GGA-PBE gives NbWCN (Pmm2) a volume of 10.8 Å³ per atom.